| Compound | Space group | Case | Functional | Remark | Result |
|---|---|---|---|---|---|
| reaction IrF(a) → Ir(a) + F(a) on IrAl(110) with a mixed Al/Ir termination | - | - | harmonic transition-state theory on optB88-vdW//rev-vdW-DF2 | the same calculation in rev-vdW-DF2 missed its lab check on barriers | log₁₀ of the forward rate constant kf (s⁻¹) at 200 °C 2.0; log₁₀ of the forward rate constant kf (s⁻¹) at 300 °C 3.9; log₁₀ of the forward rate constant kf (s⁻¹) at 400 °C 5.2; log10 of the backward rate constant in site⁻¹ s⁻¹ at 300 °C and unit coverages 4.1 |
| cubic aluminum arsenide | - | aluminum-site molybdenum, charge state +1, 2 unpaired electrons | HSE06 (partly with r²SCAN force constants) + T-matrix | not checked against measurements; the defect's scattering is probably a little low; a weak resonance can come from the cell's size; leaves out scattering by the defect's spin or reorientation | ν_res for phonon scattering 2.2 THz |
| interstitial H in amorphous In-Ga-Zn oxide (In:Ga:Zn = 10:1:1) | - | 177-atom sample no. 1 | r²SCAN | a learned potential made the glass; not checked against measurements; the RPA puts such levels lower in energy; the trap may ionise in a larger cell | EC − ε(+1/-1) with each charge state at its lowest-energy site -1.20 eV |
| SiO2-on-Si3N4 structure | - | N atom (bonded to 3 Si at 1.71 to 1.77 Å; 1.7 Å from the defect's centre; 5.0 Å into the amorphous Si3N4 from the interface) at a Si dangling bond (backed by three N) (charge +1; 6.4 Å into the amorphous Si3N4 from the interface) in a stack | HSE06 | one small model of the interface | q_IAO(N) in the ground state -1.10 e |
| p(2×2) buckled-dimer reconstruction of clean Si(100) | - | band of the skeletal bend at CH2 bonded to C and N (one mode per cell) at the reacting site after the step Hf(NEtMe)4 → Hf(NEtMe)3* + NEtMe*, in-plane cell area of 1.2 nm² | rev-vdW-DF2 | the product may have lower forms | harmonic vibrational frequency 299 1/cm |
| a-SiO2 slab with 4.1 surface OH per nm² | - | reaction [C4H7O2]* + HfCl4 → Cl* + [C4H7O2]HfCl3 at a full inhibitor layer of butanoic acid (bound by nPrCOOH + OH* → C4H7O2* + H2O; 3.4 per nm²), A = 1.45 nm² per cell | r²SCAN+rVV10 | not checked against measurements; an unconfirmed saddle; one patch of a glass that a learned potential made; the slab has a lower form | apparent barrier (transition state vs. separated reactants) -0.10 eV; activation barrier from the adsorbed state 1.55 eV |
| Mo (110), bare | - | reaction MoO2Cl2 → MoO2Cl* + Cl* at a full inhibitor layer of butylamine (bound by BuNH2 → C4H10N* + ½ H2; 5.9 per nm²), less one molecule per cell,, A = 1.54 nm² per cell | r²SCAN+rVV10 | not checked against measurements; the inhibitors move aside, over an unknown barrier | energy of the adsorbed products relative to the separated reactants -4.18 eV |
| isolated GaN(110) slab of 12 cation planes built from the B1 (Fm-3m) phase | - | no adsorbates | LDA on r²SCAN+rVV10 geometries | not checked against measurements; it may have no barrier to the lower form; only metastable | γ_surf (mean of both faces) 1.5 J/m2; energy referenced to the bulk hexagonal wurtzite (P63mc) crystal 1063.8 meV per cation; magnitude of the vacuum-level step across the film 0.00 eV |
| α-alumina | R-3c | pair made of aluminum-site gallium and oxygen-site nitrogen, charge -1, atom: Ga with 1 N at 1.83 Å and 5 O at 1.92 to 2.13 Å, part of the defect | r²SCAN ΔSCF | such values missed their lab check, which had only other elements | Ga 2p core-level shift with respect to Ga_Al in the 0 charge state -1.06 eV; initial-state term of ΔEB(Ga 2p) (reference: Ga on the Al site, defect charge 0) -0.90 eV; Ga 2p XPS shift due to final-state effects (referenced to gallium substituting for aluminum in the 0 charge state) -0.16 eV |
| zincblende Si0.5Ge0.5 | F-43m | diffusion of interstitial vanadium, an ordered alloy, path: the lowest for long-range travel, charge +2 | r²SCAN | not checked against measurements | migration energy 1.45 eV; ΔVm (> 0 if the migration barrier rises under compression) 8.7 Å³; biaxial strain sensitivity of the activation energy for migration, (001) plane, tension positive, signed minimum over orientations -65 meV/%; maximum ∂Em/∂ε_biax over orientations, (001) plane, tensile strain positive -49 meV/%; (∂Em/∂ε)_min over orientations, uniaxial stress along [110], tension positive -41 meV/%; upper limit over orientations of the slope of hopping barrier versus tensile strain, uniaxial loading along [110] -6 meV/% |
| IGZO (InGaZnO4) | P2/m | iron in an interstitial position, ordered cations, minimum-energy point on the diffusion path | r²SCAN | a rival form or path lies close; the supercell may bias an open shell's anisotropy; not checked against measurements | lowest diagonal component of the elastic dipole tensor in its principal axes, for charge state +2 and a Fermi level at the valence band edge (positive if it swells the crystal) 11.9 eV; elastic dipole tensor, middle principal component, q = +2, EF at VBM, positive if the defect expands the lattice 15.7 eV; maximum principal elastic dipole, charge +2, EF − E_VBM = 0 (positive for expansion) 34.8 eV |
| P in fcc Cu: grain-boundary diffusion, Σ9 (221)[1-10] symmetric tilt | - | - | PBEsol | the same calculation in r2SCAN missed its lab check | migration energy of the P–vacancy pair on Cu sites along [1-10] 0.52 eV; migration energy of the P–vacancy pair on Cu sites along [11-4] 1.07 eV; barrier to phosphorus migration by an interstitial or interstitialcy mechanism along [1-10] 0.55 eV; barrier to phosphorus migration by an interstitial or interstitialcy mechanism along [11-4] 0.99 eV |
| wurtzite AlN with 4.17% Si on the cation sublattice and 4.17% C on the anion sublattice | - | fully relaxed, single Al46Si2C2N46 SQS | r²SCAN | the same calculation in HSE06 missed its lab check | calculated VBM–CBM gap (counting any defect levels) 4.4 eV |
| the reaction CH3CHOH* → CH3CHO* + H* on Rh(111) | - | - | RPBE//rev-vdW-DF2 | - | reaction barrier measured from the adsorbed reactant 0.77 eV |
| Si2H6 on an otherwise clean Ru(0001) surface | - | coverage 0.99 per nm², reacted: split into Si2H2 (on Ru) and 4 × H (on Ru), 4 Si-H bonds opened | rev-vdW-DF2 | - | min. d(Si–Ru), adsorbate Si to surface Ru 2.34 Å |
| gas-phase reaction MgCp(NMe2) → MgCp + NMe2 | - | - | ωB97M-V//PBE0-D3(BJ) | not checked against measurements | bond dissociation enthalpy at 298 K 287.8 kJ mol⁻¹; free energy change ΔG for the reaction at 298 K, 1 bar 236 kJ mol⁻¹; free energy change ΔG for the reaction at 500 K, 1 bar 199 kJ mol⁻¹; free energy change ΔG for the reaction at 700 K, 1 bar 163 kJ mol⁻¹ |
| SiHCl2 adsorbed on the TiSi2 (131) facet terminated by silicon and titanium (C54 structure, a axis shortest, c axis longest) | - | - | rev-vdW-DF2 | some starts fell apart, so it may be short-lived | minimum bond length from adsorbed-species chlorine to surface titanium 2.39 Å; minimum bond length from adsorbed-species silicon to surface titanium 2.55 Å; shortest bond from adsorbate Si to surface Si 2.83 Å; longest Cl-Si bond length in the adsorbate 2.38 Å; adsorbate Si–H bond length 1.50 Å |
| hydrogenated amorphous silicon carbon nitride (SiCN:H) with 21 at.% H (model composition Si46N32C26H28) | - | reaction Si-C + H2O → Si-OH + H-C of one molecule with one Si-C bond, single typical site: bond length 1.9 Å, Si under attack with 2 N and 2 C neighbors, departing C with 2 H and 2 Si neighbors and angles to the bond of 107°, 110° and 112° | PBE0-D3(BJ) on r²SCAN+rVV10 geometries | not checked against measurements; the glass is a bond-switching model; other bonds change too; this glass's gap and easiest reactions may be those of defects | energy of the pre-reaction complex relative to the gas-phase molecule and the bare glass 0.86 eV |
| product complex of the gas-phase protolysis Rh(C2H4)2Cp + N2H4 → Rh(NH2NH)(C2H4)2 + CpH | - | multiplicity: singlet | PW6B95-D3(BJ)//ωB97X-D3(BJ) | not checked against measurements | enthalpy relative to the separated reactants at 298 K 79.7 kJ mol⁻¹ |
| amorphous In-Ga-Zn oxide (In:Ga:Zn = 2:1:1) | - | O atom (bonded to 3 In and 1 Zn at 2.02 to 2.21 Å), defect-free, quenched sample 1 | r²SCAN with semicore states | such values missed their lab check; a learned potential made the glass | ¹⁷O quadrupolar coupling constant C_Q 1.98 MHz |
| CsCl-type RhAl(110) / about 10 Å of melt-quenched TiN / CsCl-type RhAl(110) junction | - | lowest-energy structure of 3 small-cell samples, stack written from bottom to top, close-packed directions parallel | r²SCAN | this method missed its lab check; a learned potential made the glass | unrelaxed work of separation at the weakest rigid cut 2.66 J/m2; work of separation after relaxation at the weakest rigid cleavage plane 2.23 J/m2; rigid work of separation (between the lower RhAl and the TiN) 2.66 J/m²; rigid work of separation (between the TiN and the upper RhAl) 3.23 J/m² |
| amorphous indium gallium zinc oxide with an atomic ratio of In:Ga:Zn = 1:1:4 | - | O atom (neighbours Ga at 1.82 Å (which has 4 O), Zn at 1.95 Å (4 O), In at 2.16 Å (5 O)), non-defective cell, melt-quench realization 3, spectrum broadened by 1 eV, photon energies calibrated using the experimental ZnO peak | r²SCAN with a full core hole | not checked against measurements; a learned potential made the glass | O K-edge σ_abs at peak 1 of 4 0.78 Mb; absolute height of the 2nd of 4 peaks in the oxygen K-edge absorption spectrum 1.15 Mb; O K-edge NEXAFS cross section at the 3rd of 4 maxima 0.47 Mb; peak absorption cross section σ_peak at the oxygen K edge (4th peak out of 4) 0.39 Mb |
| oxygen vacancy in amorphous In–Ga–Zn–O (In:Ga:Zn = 1:4:1) | - | EF at the CBM, referenced to ½O2 | HISS | a learned potential made the glass; not checked against measurements | standard deviation over samples of the lowest formation energy among all sites, charge +2 0.38 eV; standard deviation over samples of the lowest formation energy among all sites, charge 0 0.27 eV |
| splitting of AlH2(SH)⁺ in vacuum into neutral AlH2 and the SH cation | - | - | ωB97M-V//ωB97X-D3(BJ) | not checked against measurements | energy of dissociation at 0 K 4.86 eV |
| the gas-phase ion-pair formation e⁻ + InH(OtBu) → In(OtBu)⁺ + H⁻ + e⁻ | - | - | PBE0-D3(BJ)//ωB97X-D3(BJ) | not checked against measurements | thermochemical threshold at 0 K 8.31 eV |
| HF attack on cluster-modeled low-k organosilicate (SiF3-CH3) in water with Si-C bond rupture | - | 3 added explicit waters, c(etchant) = 1 mol/L, along the associative path | ωB97M-V/SMD//B3LYP-D4 | this method missed its lab check | free energy of the pre-reaction complex with respect to the isolated reactants at 25 °C 31.4 kJ mol⁻¹; ΔG(separated reactants → TS1) for Si-F formation with 2 H transfers at 25 °C 43.9 kJ mol⁻¹; Gibbs free energy of the intermediate (adduct) relative to the separated reactants at 25 °C 26.1 kJ mol⁻¹; Gibbs energy of the second transition state relative to the separated reactants (Si-O forms, Si-C breaks and 2 H transfers, 25 °C) 141.5 kJ/mol; ΔG(separated reactants → product complex) at 25 °C -67.5 kJ mol⁻¹ |
| cobalt–strontium neutral-atom pair in isolation | - | energies in the center-of-mass system, collision at zero impact parameter, lowest state found | scalar-relativistic CCSD(T) | not checked against measurements | minimum approach distance at an energy of 10 eV 1.467 Å; minimum approach distance at an energy of 30 eV 1.250 Å; minimum approach distance at an energy of 100 eV 1.006 Å; minimum approach distance at an energy of 300 eV 0.800 Å; minimum approach distance at an energy of 1000 eV 0.588 Å; minimum approach distance at an energy of 3000 eV 0.4077 Å |
| N on O's site in amorphous In-Zn oxide (In:Zn = 1:2) | - | at an O site originally bonded to Zn at 1.92 Å, Zn at 1.99 Å, Zn at 2.08 Å, In at 2.10 Å | r²SCAN | a learned potential made the glass; not checked against measurements, and a related check on crystals missed; one site in one model | transition level (+1/-1) above Ev 0.73 eV |
| bixbyite yttrium oxide | - | hydrogen in an interstitial position, charge +1, C1 symmetry, local vibrational mode: the 3rd highest of 3, a bend or wag of H across its bond to O | PBEsol at r²SCAN's lattice | - | harmonic frequency 860 1/cm |
| V_O near the a-Al2O3/β-Ga2O3(-201) interface | - | interface 2, depth 0.7 Å into a-Al2O3, CN(Al) = 2, CN(Ga) = 2 | HSE06 | one site in one model | integrated spin density in charge state 0 0.00 μ_B; shortest Ga–Ga internuclear distance across the vacancy with defect charge q = 0 2.71 Å |
| dissociative attachment process e + NbOBr → O + NbBr⁻ in the gas phase | - | - | r²SCAN-D4//ωB97X-D3(BJ) | not checked against measurements; a ground state's spin is unsure | thermochemical threshold at 0 K 6.28 eV |
| B in place of one N atom 2.4 Å below the N-terminated ε-TaN(10-11) surface | - | - | rev-vdW-DF2 | this method missed its lab check on pure metals | substitution energy (B taken from gaseous BH3 minus 3/2 H2, N returned to gaseous NH3 minus 3/2 H2) 0.61 eV; impurity segregation energy, E(this site) − E(same site type 4.8 Å deep) -0.39 eV |